Simulation summary

formula  symmetry  system  method  remark  result
TiFe3Al2  P4/mmm  -  PBEsol  -  unit-cell parameter a 2.884 Å; lattice parameter c 8.544 Å
Al$_{5}$NiLa$_{3}$  P31m  neutral Ni-on-Al antisite defect (9-fold site), 27-atom cell  HSE06  -  D(E) averaged from about 0.4 eV below to about 0.4 eV above E$_{F}$ 0.434 states/eV per atom
Cd$_{2}$P$_{2}$O$_{7}$ (cadmium diphosphate)  P$\bar{1}$  neutral P-site vacancy (site 1 of 2), 44-atom cell  PBEsol  -  total magnetization of the cell 1 μB; largest local spin magnetic moment μ$_{spin}$ 0.305 μB
Ag$_{2}$CaGeS$_{4}$  I222  (100) surface plane, 6.8 Å film  rev-vdW-DF2  doubtful: it includes the strain energy of another functional's geometry  E$_{surf}$ 0.34 J/m^2